Calculated properties

[r2SCAN+rVV10] monoclinic Sn4SbTe2S (space group P2/m, monoclinic): ε″ (interband, 3 eV) = 15, ε″ (interband, 5 eV) = 3.4
[r2SCAN+rVV10] C14H24Ag2F4O4S4 (space group P-1): Ag 4d orbital occupancy per atom = 9.9, VBM-referenced center of mass of the occupied Ag 4d partial DOS = -2.54 eV, H 1s orbital occupancy per atom = 0.7, VBM-referenced center of mass of the occupied H 1s partial DOS = -5.76 eV, C 2p orbital occupancy per atom = 2.8, VBM-referenced center of mass of the occupied C 2p partial DOS = -5.70 eV
[r2SCAN] rhombohedral Ba2LaPd9 (space group R-3m, rhombohedral): Pd–Pd nearest-neighbor distance = 2.72 Å, dNN(La–Pd) = 3.15 Å, dNN(Ba–Pd) = 3.19 Å
[r2SCAN] orthorhombic CoIr2 (space group Immm, orthorhombic): volume-specific absorption cross-section σ_abs/V of a small sphere in H₂O (400–700 nm) = 7.7 μm²/μm³, volume-specific absorption cross-section σ_abs/V of a small sphere in H₂O (700–1350 nm) = 2.7 μm²/μm³
[GW (G0W0@r2SCAN)] monoclinic MgP2O6 (space group C2/c, monoclinic): calculated energy gap = 9.67 eV
[r2SCAN] Ca2Au3P (space group Pmm2): ε″ (interband, 0.5 eV) = 9.4, ε″ (interband, 0.75 eV) = 11, ε″ (interband, 1 eV) = 9.3, ε″ (interband, 1.25 eV) = 14, ε″ (interband, 1.5 eV) = 19, ε″ (interband, 2 eV) = 6.2
[r2SCAN+rVV10] CdSnBrCl3 (space group Cmcm): formation energy = -1.14 eV atom⁻¹
[HSE06] monoclinic BaV2O6 (space group P21/c, monoclinic): calculated energy gap = 3.62 eV